| Compound | Symmetry | System | Method | Remark | Result |
|---|---|---|---|---|---|
| cubic AlSb | - | point defect Ag$_{\mathrm{i}}$ | r²SCAN+rVV10 | this charge state isn't settled | QTAIM charge of the Ag atom with the defect in the +1 charge state -0.08 e |
| tetragonal TiSrO$_3$ | I4/mcm, #140 | point defect Ru$_{\mathrm{Ti}}$, charge -1, spin 1/2, about C4h symmetry | DD-PBE0 on HSE06 geometries | some of the distortion may be the host's own | spin population summed over all O atoms 0.23 electrons; spin population summed over all Ru atoms 0.78 electrons; spin population summed over all Sr atoms 0.00 electrons; spin population summed over all Ti atoms -0.01 electrons |
| activated complex through which Pt(CH$_3$)F$_5$ and Al(CH$_3$)$_3$ exchange ligands in the gas phase to form Pt(CH$_3$)$_2$F$_4$ and Al(CH$_3$)$_2$F | - | on the triplet surface | ωB97X-D3(BJ) | - | length of the developing aluminum–fluorine bond 1.68 Å; Mayer bond order of the developing aluminum–fluorine bond 1.02 |
| hydroxylated m-HfO$_2$(001) with 7.6 bridging OH/nm² | - | band of the antisymmetric Si-C stretch of CH3 bonded to Si (mixed with the rock of CH3 bonded to Si; 2 modes per cell) at the reacting site after the step O-H* + SiMe3(NMe2) → O-SiMe3* + HNMe2, 1.1 nm² surface cell | PBEsol | such values missed their lab check in r2SCAN+rVV10; the product may have lower forms | intensity-weighted mean harmonic frequency 659 cm^-1 |
| initially unpassivated silicon (111), 2×2 adatom model with rest atoms, after adsorbing 10.4 chlorine atoms per nm² | - | 1.53 nm² supercell | r²SCAN+rVV10 | a rebuilt layer, which a real surface needn't reach | number of broken back bonds per cell 10 |
| gaseous CdC13H31NP2Se2 in the saturated vapor over solid Cd2(C12H28NP2Se2)2(Me)2 (C12H28NP2Se2 has SMILES CC(C)P(=[Se])(N=P([Se-])(C(C)C)C(C)C)C(C)C) | - | crystal of discrete molecules packed in P$\bar{1}$, 1 f.u. in the primitive cell | PBE0-D4//rev-vdW-DF2 | the same calculation in rev-vdW-DF2 missed its lab check on differences between like compounds; melting and decomposition are ignored; this method overstates metal-organics' vapor pressures, on average over tenfold | gas-phase mole fraction at the 1 Torr saturation temperature 1 |
| AlN(10$\bar{1}$0) with 1 ML NH$_2$ atop surface Al and 1 ML H atop surface N (one per site) | - | band of the bend of NH bonded to three Al (the highest in wavenumber of 3 such; one mode per cell) at the reacting site after the step N-H* + N-Hf(NH2)3* → (N)2Hf(NH2)2* + NH3 (earlier: HfCl4 binds at N-H and loses Cl as HCl, then NH3 replaces the grafted group's Cl with NH2, releasing HCl (three times)), 0.9 nm² surface cell | r²SCAN+rVV10 | not checked against measurements; the product may have lower forms | IR intensity per cell with the field normal to the surface 0.0 km/mol |
| Mn adatom on Au(100) | - | - | transition-state theory on PBEsol with r²SCAN+rVV10's prefactor | the same calculation in r2SCAN+rVV10 missed its lab check on barriers | hop frequency per pathway in the easiest direction at 25 °C 0.0050 s⁻¹; hop frequency per pathway in the easiest direction at 100 °C 5.1 s⁻¹; hop frequency per pathway in the easiest direction at 250 °C 13000 s⁻¹; hop frequency per pathway in the easiest direction at 400 °C 1e+06 s⁻¹ |
| glassy WO$_3$ | - | reaction W-O + H2O → W-OH + H-O of one molecule with one W-O bond, one representative site, d(W–O) = 1.94 Å, ∠W–O–W = 121°, attacked W bound to 6 O, leaving O to 2 W | rev-vdW-DF2 on r²SCAN+rVV10 geometries | the same calculation in r2SCAN+rVV10 missed its lab check on reaction energies; a learned potential made the glass; other bonds change too; its cells are open ones, with large voids; the search is unsure in glasses with a metal | energy of the product minus that of the free molecule plus the empty glass 0.34 eV |
| non-crystalline In–Ga–Zn oxide with [In]:[Ga]:[Zn] = 1:3:6 | - | O atom (bonded to 2 Ga and 2 Zn at 1.86 to 2.10 Å), quenched sample no. 8, free of defects | r²SCAN with semicore states | such values missed their lab check; a learned potential made the glass | ¹⁷O C_Q 2.52 MHz |
| amorphous SiO$_2$ capped with amorphous Hf$_{0.5}$Zr$_{0.5}$O$_2$ | - | O atom (bonded to 1 Zr at 2.05 Å and 2 Hf at 2.11 to 2.13 Å; 5.1 Å from the defect's centre; 2.8 Å into the amorphous Hf0.5Zr0.5O2 from the interface) at an O vacancy (charge 0; 5.6 Å into the amorphous Hf0.5Zr0.5O2 from the interface) in a stack | PBEsol ΔSCF on HSE06 geometries | atoms' shifts narrowly missed their lab check; one small model of the interface; includes a wider rearrangement of the stack | O 1s core-level shift relative to the same atom in the defect-free structure 0.11 eV; initial-state term of ΔE$_B$(O 1s) relative to the same atom in the defect-free model 0.14 eV; final-state component of the O 1s CLS vs. the same atom in the defect-free cell -0.03 eV |
| HfZrO4 | Pc | Sc on Hf's site, polar orthorhombic phase, Hf and Zr in alternate (001) planes, charge 0, spin 1/2, about C1 symmetry, nucleus: O with 2 Hf at 2.03 to 2.22 Å and 1 Zr at 2.16 Å, 2.58 Å from the atom with the most spin | r²SCAN on HSE06 geometries | a lower, rearranged state exists | ¹⁷O quadrupole coupling constant 1.91 MHz; Voronoi spin population of the atom 0.110 electrons |
| amorphous Si$_{40}$O$_{70}$ (SiOₓ, x = 1.75) | - | one HF molecule, energetically preferred site in one glass model, centered 2.57 Å from the nearest atom of the unperturbed network, closest approach H–O at 1.64 Å | r²SCAN on r²SCAN+rVV10 geometries | not checked against measurements; the glass is a bond-switching model | energy of solution from the gas phase (negative if energetically favourable) -0.42 eV |
| gaseous ScCl2(NEt2) | - | name: dichloro(diethylamido)scandium | B2GP-PLYP-D3(BJ)//ωB97X-D3(BJ) | not checked against measurements | vertical ionization potential 8.39 eV; adiabatic ionisation potential (AIP) 7.85 eV; electron affinity (vertical) 0.14 eV; adiabatic electron affinity 0.97 eV; vertical detachment energy of the anion 1.24 eV |
| 4H-SiC | P63mc | Cl on C's site next to vanadium (V, which isn't a vacancy) on Si's site, 4H polytype, charge 0, spin 1, on the quasi-cubic site of C and the quasi-cubic site of Si, about Cs symmetry, nucleus: V with 4 C at 1.98 to 2.46 Å and 1 Cl at 2.35 Å, part of the defect and with the most spin | HSE06 | - | Voronoi spin population of the atom 1.821 electrons; site-projected net spin of s character (PAW sphere) 0.014 electrons; local p-channel spin population (PAW-sphere projection) 0.005 electrons; N$_d$↑ − N$_d$↓ in the atom's PAW sphere 1.750 electrons |
| non-crystalline In–Ga–Zn oxide with [In]:[Ga]:[Zn] = 10:1:1 | - | Ga atom (bonded to 4 O at 1.82 to 1.90 Å), quenched sample no. 5, free of defects | r²SCAN with semicore states | such values missed their lab check; a learned potential made the glass | ⁷¹Ga quadrupolar coupling constant C_Q 21.1 MHz |
| interstitial O near the interface of amorphous HfO2 on amorphous In2O3 | - | 1.7 Å into the amorphous HfO2 from interface 2, bonded to 2 In + 1 O at charge +2, bonded to 2 Hf + 1 In at charge -2 | HISS | one site in one model; not converged with the cell's size; its depth differs with its charge; the same calculation in HSE06 missed its lab check | (+2/0) charge transition level above the VBM of amorphous In$_2$O$_3$ 2.10 eV |
| amorphous In-Ga oxide (In:Ga = 1:5) | - | O atom (bonded to 3 Ga; 3.10 Å from the defect) at an O vacancy holding one H (charge +1; as H on metal; the missing O was bonded to 1 In and 2 Ga; nearest metals Ga at 1.7 Å, Ga at 1.8 Å, In at 2.6 Å, Ga at 3.3 Å and In at 3.7 Å) | r²SCAN | not checked against measurements; a learned potential made the glass; without the cell's charged background, about 0.2 eV higher per unit of positive charge; with the core hole its sign may differ | initial-state oxygen 1s core-electron binding energy minus its mean value in the film without defects 0.08 eV; change in the atom's initial-state O 1s binding energy on introducing the defect 0.04 eV |
| the gas-phase oxidative addition MoCp2 + GeH4 → MoH(GeH3)Cp2 | - | - | transition-state theory with Eckart tunneling on PW6B95-D3(BJ)//ωB97X-D3(BJ) | the same calculation in ωB97M-V missed its lab check on rates; spin-contaminated; needs a change of spin, so may be far slower; another path, which needs no crossing of spins, may set the rate; may be far slower at low pressure | log10(k$_∞$/cm³ molecule⁻¹ s⁻¹) at 100 °C on the singlet surface -16.2; log10(k$_∞$/cm³ molecule⁻¹ s⁻¹) at 200 °C on the singlet surface -15.5; log10(k$_∞$/cm³ molecule⁻¹ s⁻¹) at 300 °C on the singlet surface -14.9; log10(k$_∞$/cm³ molecule⁻¹ s⁻¹) at 400 °C on the singlet surface -14.6 |
| amorphous In-Ga-Zn oxide (In:Ga:Zn = 5:1:3) | - | O atom (bonded to 3 In and 1 Zn; 3.92 Å from the defect) at an O vacancy with one H 2.4 Å away (charge -1; as H on metal; the missing O was bonded to 2 In, 1 Ga and 1 Zn; the metals nearest to the vacant site are In at 1.5 Å, In at 1.8 Å, Zn at 2.6 Å, Ga at 2.9 Å and Zn at 3.7 Å) | r²SCAN | such values missed their lab check; a learned potential made the glass; it may ionize in a larger cell; metals trap two of the electrons, and in HSE06 such forms are almost never as stable as charge +1 | ¹⁷O C_Q -1.77 MHz; quadrupolar asymmetry 0.85 |
| monoclinic Ga$_2$O$_3$ | - | S$_{\mathrm{O}}$-Vac$_{\mathrm{O}}$ pair, first O site 3-coordinate by Ga, mean 1.91 Å, second O site 3-coordinate by Ga, mean 1.91 Å, spin-only moments 1 μB (charge +1) and 0 μB (charge 0), charge 0 in a higher-lying local minimum | HSE06 | one charge is never the lowest (negative U) | ΔQ (+1/0) 5.30 amu^½ Å; largest shift in atomic position between the relaxed +1 and 0 charge states 0.53 Å |
| gas-phase protolysis Ni(acac)2 + HI → Ni(acac)I + Hacac | - | Hacac: acetylacetone (enol), acac: acetylacetonate | PW6B95-D3(BJ)//ωB97X-D3(BJ) (ωB97X-V for some structures) | the same calculation in ωB97M-V missed its lab check on activation energies; the saddle lies below the separated products; a ground state's spin is unsure | transition-state enthalpy relative to the separated reactants at 298 K for the triplet pathway -9.5 kJ mol⁻¹ |
| Mg+Ta co-substituted rocksalt GaN (cation-site fractions: 8.33% Mg, 4.17% Ta) | - | zero pressure, one Ga$_{42}$Mg$_4$Ta$_2$N$_{48}$ SQS | HSE06 on r²SCAN+rVV10 geometries | the same calculation in r2SCAN+rVV10 missed its lab check | energy referenced to the wurtzite polymorph 772.9 meV per formula unit |
| N at the Σ19 (331)[1-10] symmetric tilt grain boundary in fcc Cu | - | one solute atom per 1.11 nm² | r²SCAN | this method missed its lab check | solute trapping energy at the most stable trap site relative to an interstitial site in bulk Cu, negative if trapped -0.70 eV |